Calculations on rhombohedral Hf2ZrS6 (space group R-3) (+2.25% biaxial strain in the (0001) plane, other dimensions held) with PBE0@PBE yield a theoretical smallest direct gap of 3.256 eV. Calculations on trigonal LiBS2 (space group P3m1) (+2% uniaxial strain along [0001], other dimensions held) with HSE06@PBE yield a theoretical smallest direct gap of 2.395 eV. With PBE, we obtain for rutile MgF2 (space group P42/mnm) a theoretical smallest direct gap of 6.960 eV. Experimentally, it has a band gap of 12.2 eV. Calculations on CdAs2O6 (space group P-31m) (-0.75% biaxial strain in the (0001) plane) with HSE06@PBE yield a theoretical smallest direct gap of 4.451 eV.